First-principles data

BaMg$_2$O$_7$Si$_2$ (C2/c, #15) / AK13 / mean electronic dielectric constant ε$_∞$: 2.555 / directionally averaged long-wavelength refractive index: 1.598
W2Mo5Co (Pmmm) / PBEsol / volume per atom: 14.9 A^3/atom
CuAl$_6$ intermetallic (C2/m, #12), at 15 GPa / EAM (force field) / volume per atom: 13.5 A^3/atom
rock-salt CSi / r2SCAN / crystallographic density D$_x$: 4.076 g/cm³ / mean distance to the closest neighbouring atom: 2.014 Å / lattice parameter along the a axis: 4.028 Å / smallest separation between any silicon atom and another atom: 2.014 Å [expt.: CSi (6H, P63mc): density 3.21 g/cm³ (calculated from cell, X-ray)]
Mg$_2$SnHg$_2$S$_5$ (magnesium tin mercury sulfide) (R3m, #160), at 12 GPa / BEEF-vdW / DOS within ~0.2 eV of E$_F$: 0.143 states/eV per atom
Ga7AlS8 (P3m1) / HSE06+D3 / volume per atom: 22.0 A^3/atom
W$_2$Fe$_3$Si (tungsten iron silicide) (P6$_3$/mmc, #194), spins 120° order / LDA / calculated E$_g$: 0.00 eV
FeCo$_5$Li$_2$ intermetallic (I4/mmm, #139), -1.6% uniaxial strain along [100] / r2SCAN / DOS within ~0.2 eV of E$_F$: 0.796 states/eV per atom / spin polarization near the Fermi level: -71.02 % / largest local spin magnetic moment μ$_{spin}$: 2.734 μ_B
Y$_2$MnRu$_2$ intermetallic (Immm, #71) / PBEsol / compression modulus: 111 GPa
Cd$_2$Bi$_2$O$_7$ (cadmium bismuth oxide) (C2/m, #12) / PBEsol / DOS within ~0.4 eV of E$_F$: 0.293 states/eV per atom
AsCdI (P2$_1$/m, #11) / LDA / DOS within ~0.2 eV of E$_F$: 0.178 states/eV per atom
BeS$_3$SeZn$_3$ (Cm, #8) / PET-OMAD-S+D3(BJ) (machine-learned potential) (remark: without LO-TO splitting) / highest phonon wavenumber at q = 0 (without LO–TO splitting): 547 1/cm
Al$_3$As$_7$B$_2$In$_2$ (R3m, #160) / LAK / optical reflectance for 589 nm light: 31.46 % / index of refraction at 589 nm: 3.511 / 589 nm extinction coefficient: 0.374 / index of refraction at 193 nm: 1.464 / 193 nm extinction coefficient: 2.685
KMgBiI6 (P312), +1.5% biaxial strain in the (0001) plane / HSE06 / (0001) out-of-plane strain: -1.919 %
BaO$_{12}$Sc$_2$Te$_4$ (P$\bar{1}$, #2), -2.4% uniaxial strain along [100] / r2SCAN / optical transition energy (median): 7.780 eV / strain energy: 2.349 meV atom⁻¹ / σ (uniaxial, tension positive): -1.680 GPa
Heusler Co$_2$FeGa / HSE06 / compression modulus: 99 GPa